Simulation summary

According to PBEsol on HSE06 geometries, the Ca_Hf-W_Hf associate in monoclinic HfO₂ (charge -1, spin 1/2, about C1 symmetry) has a net spin on all the Ca atoms of 0.00 electrons, a net spin on all the Hf atoms of 0.06 electrons, a net spin on all the O atoms of 0.27 electrons and a net spin on all the W atoms of 0.67 electrons.
According to r²SCAN on HSE06 geometries, the Ca_Ga-Sc_Ga associate in GaN (charge +1, spin 1, about Cs symmetry) has a net spin on all the Ca atoms of 0.07 electrons, a net spin on all the Ga atoms of -0.06 electrons, a net spin on all the N atoms of 1.99 electrons and a net spin on all the Sc atoms of 0.00 electrons.